HgZn2S3 (Fdd2), S on Zn's site, site 8a at 0 0 1.0, in the growth that favours it most by r2SCAN with HSE06 band edges => formation energy in the +2 charge state with the Fermi level at the valence band maximum 0.63 eV, formation energy in the +1 charge state with the Fermi level at the valence band maximum 1.09 eV, formation energy in the 0 charge state with the Fermi level at the valence band maximum 2.02 eV, formation energy in the -1 charge state with the Fermi level at the valence band maximum 3.63 eV, formation energy in the -2 charge state with the Fermi level at the valence band maximum 5.26 eV